Calculated properties

Q: What does SG4 give for Si substituting for C in a sheet of Nb2CSe2 (1 in 9) (remark: doubtful: it includes the strain energy of another functional's geometry)?
A: The substitution energy is 1.88 eV.

Task: estimate the N12 result for the tetragonal Cu4As (110) surface (I4/m) (thickness t = 12.3 Å).
Answer: specific surface energy 1.44 J m⁻²

Q: What does PBEsol give for the cubic AlAuTi (110) surface (F-43m) (thickness t = 8.5 Å)?
A: The work function Φ is 4.12 eV.

Task: estimate the rev-vdW-DF2 result for a free-standing 2D crystal of orthorhombic NaCN4H3O (Pmma) (thickness 1 layer).
Answer: cleaving energy 0.86 J m⁻²

Task: estimate the HSE06 result for the monoclinic ordered In0.2Al0.8As0.6Sb0.4 (100) surface (C2) (thickness t = 9.4 Å).
Answer: computed direct gap E_g,dir 1.276 eV

Q: What does LDA give for triclinic Ag2BaSiSTe3 (P1) (remark: doubtful: it includes the strain energy of another functional's geometry)?
A: The formation enthalpy is -0.57 eV per atom.

Task: estimate the r2SCAN result for the trigonal Bi2Hg (10-10) surface (P-3m1) (thickness t = 15.6 Å).
Answer: specific surface energy 0.49 J m⁻²

Q: What does rMS-RPBEl give for the orthorhombic InAgSe2 (100) surface (thickness t = 11.0 Å)?
A: The CBM depth below vacuum is 4.45 eV.

Task: estimate the HSE06 result for the (110) surface of SrLaAgIn (F-43m) (11.0 Å film).
Answer: density of states N(E) averaged over approximately E_F ± 0.2 eV 0.486 states/eV per atom

Q: What does PBEsol give for the (010) surface of La2NiTiO6 (P21/c) (11.1 Å film)?
A: The ionization energy is 4.89 eV.

Q: What does r2SCAN give for KLaSiS4 (P21)?
A: The computed maximum gap around the Fermi energy is 3.186 eV and the computed E_LUMO − E_HOMO is 3.186 eV.

Task: estimate the r2SCAN result for a boron-on-carbon substitution in monoclinic AcCN2F (P21/m) (1 of 6 replaced).
Answer: total magnetic moment per cell 1 μB and highest spin moment of any atom 0.256 μB